{"formula": "rhombohedral Hf2Ti3N5", "sg": "R-3m", "case": "+1% biaxial strain parallel to (0001)", "xc": "PBE", "cell volume per atom [Å³ per atom]": 10.6}
{"formula": "Hf2ZrS6", "sg": "R-3", "xc": "SevenNet-0+D3(BJ) (machine-learned potential)", "remark": "without LO-TO splitting", "maximum zone-center phonon frequency (no LO-TO splitting) [1/cm]": 338}
{"formula": "rhombohedral Bi2Se3", "sg": "R-3m", "xc": "PBE+D3(BJ)", "lowest optical-branch frequency at the BZ center (negative for an imaginary mode) [1/cm]": 43.26}
{"formula": "rhombohedral CoAg2Cu", "sg": "R3m", "case": "[0001] axis strained uniaxially by -1%", "xc": "LDA", "magnetization M [μ_B/atom]": 0.38}
{"formula": "zinc-blende ZnS", "case": "[111] axis strained uniaxially by -0.75%", "xc": "PBE+D3(BJ)", "energy difference ΔE with respect to the unstrained lattice [meV atom⁻¹]": 0.400, "σ_uniaxial (tensile > 0) [GPa]": -0.882}
{"formula": "trigonal PbPtS4", "sg": "P-3m1", "xc": "optB88-vdW", "cell volume per atom [Å³ per atom]": 21.6}
{"formula": "monoclinic PdPtGeSi", "sg": "Pm", "case": "-3.6% [001] uniaxial strain, lateral dimensions fixed", "xc": "r2SCAN+rVV10", "density of states within about 0.4 eV of the Fermi energy [states/eV per atom]": 0.246}
{"formula": "cubic Cs2AgInBr6", "xc": "PBE+D3(BJ)", "cell volume per atom [Å³ per atom]": 33.9}